Computed values

tetragonal YC2 in I4/mmm, r2SCAN structure; LAK + Boltzmann transport with a constant mean free path (remark: the same calculation in r2SCAN missed its lab check); ordinary R_H (B ∥ a, B → 0, 295 K): -2.64 ×10⁻¹⁰ m³/C; normal Hall coefficient at 295 K in a weak magnetic field parallel to c (negative for n-type conduction): -2.05 ×10⁻¹⁰ m³/C; ordinary ⟨R_H⟩ (295 K, B → 0, orientation average): -2.44 ×10⁻¹⁰ m³/C
zinc-blende indium arsenide in F-43m, Li substitutional on In, in the q = -2 charge state; r2SCAN (remark: the host's gap nearly or wholly closes in this functional); onsite force constant Φ_ii of the lithium atom along any direction: 3.5 eV/Å²
amorphous InGaZnO4 quenched at 270 K/ps, Ga atom (bonded to 4 O at 1.80 to 1.89 Å) (the lower in coupling of 2 such), sample 5, generated by quenching, no defect introduced; HSE06 on r2SCAN geometries (remark: such values missed their lab check; a learned potential made the glass); ⁷¹Ga C_Q: 16.6 MHz
an isolated pair of neutral Bi atoms, lowest electronic state found, head-on collision, by centre-of-mass energy; scalar-relativistic Hartree-Fock (remark: not checked against measurements); r_min at 1000 eV: 0.838 angstrom; r_min at 3000 eV: 0.621 angstrom